Compound & Space group & System & Method & Remark & Highest phonon wavenumber at q = 0 (without LO–TO splitting) [cm^-1] \\
\hline
Ga$_2$BP$_3$ & I$\bar{4}$m2, no. 119 & - & DFT-PBEsol & without LO-TO splitting & 648 \\
Ga$_2$In$_2$N$_3$Sb & Amm2, no. 38 & - & PET-MAD-S 1.6 (machine-learned potential) & without LO-TO splitting & 539 \\
Au$_2$Ta$_3$ & I4/mmm, no. 139 & - & SevenNet-l3i5 (machine-learned potential) & without LO-TO splitting & 153 \\
orthorhombic copper germanium selenide & Imm2, no. 44 & - & DFT (r2SCAN) & without LO-TO splitting & 270 \\
Pd$_2$Ti & I4/mmm, no. 139 & +2% uniaxial strain parallel to [100] & EAM (force field) & without LO-TO splitting & 232 \\
Zn$_3$Rh$_2$La & P6/mmm, no. 191 & under uniaxial strain of +2% in the [1$\bar{1}$00] direction, other dimensions fixed & PET-MAD-S 1.6 (machine-learned potential) & without LO-TO splitting & 228 \\
In$_2$Zn$_2$CdO$_6$ & R3m, no. 160 & -3% isotropic strain within the (11$\bar{2}$0) plane & DFT-PBEsol & without LO-TO splitting & 684 \\
B3 beryllium sulfide & - & (110) plane strained biaxially by +2%, remaining dimensions unchanged & sX-LDA & without LO-TO splitting & 571 \\